Computed values

## InWO₄F (space group C2/c, no. 15)
r²SCAN results
net magnetization: 0.0 μB per atom

## zinc blende GeSi
HSE results
net magnetization: 0.0 μB per atom

## ScSnF5·H2O (space group Cm)
r2SCAN+rVV10 results
net magnetization: 0.0 μB per atom

## Hf₂Ti₂Nb₂CdB₁₀O₂ (space group P-6m2, no. 187)
r²SCAN results
net magnetization: 0.0 μB per atom

## HfIrCuSn (space group F-43m)
r²SCAN results
net magnetization: 0.0 μB per atom

## Hg₂Sc₆N₃S₂ (space group P-3m1, no. 164)
r²SCAN results
net magnetization: 0.0 μB per atom

## CuZn2GaTe4 (space group I-42m)
r2SCAN+rVV10 results
net magnetization: 0.0 μB per atom

## MoB₂O₆ (space group P222₁, no. 17)
r²SCAN results
net magnetization: 0.0 μB per atom

## KNaHfGeO5 (space group P21)
r2SCAN+rVV10 results
net magnetization: 0.0 μB per atom

## BaSr₂O₃ (space group P-3m1, no. 164)
r²SCAN results
net magnetization: 0.0 μB per atom

## WO3 (space group R3)
r²SCAN results
net magnetization: 0.0 μB per atom

## Sc₃O₄ (space group Cmcm, no. 63)
r²SCAN results
net magnetization: 0.0 μB per atom

## La2Nb3C5 (space group Pmmn)
r²SCAN results
net magnetization: 0.0 μB per atom

## BaMgSb (space group I4/mmm, no. 139)
r2SCAN+rVV10 results
net magnetization: 0.0 μB per atom

## Zr₂VAl₃ (space group P4/mmm, no. 123)
r²SCAN results
net magnetization: 0.0 μB per atom

## Na2TaNbO6 (space group R3)
r²SCAN results
net magnetization: 0.0 μB per atom

## CdSeS (space group P2₁3, no. 198)
r²SCAN results
net magnetization: 0.0 μB per atom

## MgPdTeO₆ (space group Pnc2, no. 30)
r²SCAN results
net magnetization: 0.0 μB per atom

## Pd₃Au₃Zn₂Ga₂Al₂ (space group P-3m1, no. 164)
revTPSS results
net magnetization: 0.0 μB per atom

## Be₂SiCN₄ (space group I-4, no. 82)
HSE results
net magnetization: 0.0 μB per atom

## RbAg2Te2 (space group I4/mmm)
r²SCAN results
net magnetization: 0.0 μB per atom

## In₇Ga₂₄SbP₃₂ (space group P-43m, no. 215)
r2SCANh results
net magnetization: 0.0 μB per atom

## Li₃B₃C₂₀ (space group Pm-3n, no. 223)
r²SCAN results
net magnetization: 0.0 μB per atom

## BaSc₂Se₄ (space group Cmcm, no. 63)
r2SCAN+rVV10 results
net magnetization: 0.0 μB per atom

## In3TeSe2 (space group P63cm)
r2SCAN+rVV10 results
net magnetization: 0.0 μB per atom

## Pd₂ZnAl (space group I4/mmm, no. 139)
r²SCAN results
net magnetization: 0.0 μB per atom

## YHfAu₅ (space group P4/nmm, no. 129)
r²SCAN results
net magnetization: 0.0 μB per atom

## EuGe39Se32S8 (space group P1)
r²SCAN results
remark: the magnetic order is undecided
net magnetization: 0.1 μB per atom

## Sc₂Ru₅RhAl₄ (space group P-3m1, no. 164)
SCAN results
remark: the magnetic order is undecided
net magnetization: 0.0 μB per atom

## TiSi₅O₁₂ (space group P2, no. 3)
r²SCAN results
net magnetization: 0.0 μB per atom

## BeAlPSe (space group P3m1, no. 156)
r2SCAN+rVV10 results
net magnetization: 0.0 μB per atom

## TiVCN (space group P4/nmm, no. 129)
r²SCAN results
remark: the magnetic order is undecided
net magnetization: 0.0 μB per atom